Calculated properties

## orthorhombic Mn3PdP2 (Pmc2_1)
r2SCAN meta-GGA results
maximum ρλ over the transport axes: 438 ×10⁻¹⁶ Ω m²
degree of transport spin polarisation: 77 %

## Tl2SrO4 (Pnma)
r2SCAN meta-GGA results
single-crystal elastic constant C44: 41.4 GPa
single-crystal elastic constant C55: 46.3 GPa
single-crystal elastic constant C66: 40.2 GPa